First-principles data

crystal  symmetry  case  method  remark  Debye temperature ΘD from the average sound velocity [K]  expt.
K2ZrF4Br2  I4/mmm  -  DFT-PBEsol  -  160.0  -
trichromium silicide  Fm3̄m  -  DFT (LDA)  -  555.0  Cr3Si (Pm-3n): Debye temperature 439 K (film, from parallel-resistor fit to resistivity curve, Bloch-Grüneisen resistivity fit)
BaCa2Pb  Cmcm  -  DFT-HSE06  -  172.8  -
NbRhNi2  P4/mmm  -  DFT-HSE06  -  492.7  -
LaZr₂Ge  Cmcm  -  DFT-r2SCAN  -  215.5  -
Y6GeTe3Se2  C2/m  -  DFT-PBEsol  -  289.5  -
MoCoGaC  P-6m2  -  DFT-PBEsol  -  498.8  -
FeCo2Ga  Fm-3m  -  DFT-PBEsol  -  486.5  -
ditantalum silicide  I4/mmm  -  DFT-r2SCAN  -  360.8  -
Pt₃NiGe₄  Pm  -  DFT-r2SCAN  -  304.5  -
Pt3In  I4/mmm  -  HSE12s  -  218.8  Pt3In (Cu3Au type, Pm-3m): Debye temperature 272 K (calorimetric, extrapolated to 0 K)
NbAu3  Pmmn  -  DFT-PBEsol  -  260.4  -
La₃Hg₂Sn₄  C2/m  -  DFT-PBEsol  -  201.9  -
GaAl₄N₅  Imm2  in the InAl₄N₅ lattice  DFT-r2SCAN  -  853.6  -
NiPbH₆  R3̄m  -  DFT-PBEsol  -  331.2  -
ScPt₂Pb  Cmcm  -  DFT-PBEsol  -  199.6  -
La₃Ru₂Sn₃  C2/m  -  DFT-r2SCAN  -  234.2  -
Lu₃In₅  Cmmm  in the Sc₃In₅ lattice  DFT-r2SCAN  -  246.3  -
MgIrRuCoC  Pmmm  -  DFT-PBEsol  -  524.0  -
InAsS₄  I4̄  -  DFT-HSE06  -  196.0  -
LiTaSe₃  R3c  -  DFT-PBEsol  -  215.1  -
Hf₂RuPt  Pmmm  -  SevenNet-0 (machine-learned potential)  doubtful: it relaxed to a cell whose proportions differ from the given one's by over 8%  124.8  -
ZrBi₂Sb  Cmc2₁  -  DFT-r2SCAN  -  217.8  -
PtCoAl  Pnma  -  EAM (force field)  -  316.1  -
YNiIn  C2/m  -  PET-OMat-S (machine-learned potential)  -  250.8  -
Mg₃PbH₂  Cmcm  -  DFT-PBEsol  -  276.0  -
Mg₂Pb₂P₃As  C2  in the Mg₂Sn₂P₃As lattice  DFT-PBEsol  -  221.2  -
Ta₂Nb₃Pt  Cmmm  -  DFT-PBEsol  -  303.1  -
Ba₄SbTe₂I  I4/mmm  -  DFT-PBEsol  -  167.4  -
LaHfPO₆  P312  -  DFT-r2SCAN  -  457.2  -
Rb₃SiTe₃  C2/m  in the K₃SiTe₃ lattice  DFT-r2SCAN  -  158.0  -
Cs2MnBr4  I4/mmm  -  DFT-PBEsol  not the ground state  132.4  -